We ran rev-vdW-DF2//r2SCAN+rVV10 on the reaction MoOCl4 → MoOCl4* (in which the surface's O-H bond parts) on amorphous HfO2 surface with an OH density of 6.7 nm⁻² (simulation cell cross-section 1.19 nm²) (remark: not checked against measurements; one patch of a glass that a learned potential made; other bonds change too) and found that its reaction energy (from the separated reactants to the adsorbed products) is -1.95 eV.